DFT results

Q: What does r2SCAN ΔSCF on r2SCAN+rVV10 geometries give for an As atom (bonded to 3 H, and to Cu of the surface) of intact adsorbed AsH3 on pristine copper (100) substrate (at a coverage of 0.99/nm²) (remark: its lab check passed, but had no case like this; its calibration, in a metal, may not carry over)?
A: The core-level As 3d5/2 binding energy (from the Fermi level, calibrated to one measured line) is 42.83 eV.

Task: estimate the r2SCAN ΔSCF on r2SCAN+rVV10 geometries result for a surface As atom (bonded to H and 3 In; 0.4 Å below the adsorbate-free surface's top heavy atom) beside the adsorbed product of the step MeOH → OMe* + H* (MeOH dissociates at a bond to H) on bare InAs(110) (coverage 0.64 per nm²) (remark: its lab check passed, but had no case like this; its calibration, in a metal, may not carry over; the product may have lower forms).
Answer: core-level As 3d5/2 binding energy (from the vacuum level of the adsorbate-free surface, calibrated to one measured line) 45.97 eV

Q: What does r2SCAN ΔSCF on r2SCAN+rVV10 geometries give for an As atom (bonded to 3 H, and to Ga of the surface) of intact adsorbed AsH3 on bare, unpassivated (110) In$_{0.5}$Ga$_{0.5}$As (at a coverage of 0.69/nm²) (remark: its lab check passed, but had no case like this; the alloy is an ordered stand-in; its calibration, in a metal, may not carry over)?
A: The core-level As 3d5/2 binding energy (from the vacuum level of the adsorbate-free surface, calibrated to one measured line) is 48.00 eV.